Calculated properties

ordered Sr0.75Ca0.25Bi3 (space group Im-3m) / r2SCAN+rVV10 / total magnetic moment per atom 0.00 μB/atom
ordered SiSe1.5S0.5 (space group P21) / r2SCAN+rVV10 / total magnetic moment per atom 0.00 μB/atom
Cs3SnPo3 (space group C2/m) / r2SCAN+rVV10 / total magnetic moment per atom 0.00 μB/atom
BaCuSi (space group Immm) / r2SCAN / total magnetic moment per atom 0.00 μB/atom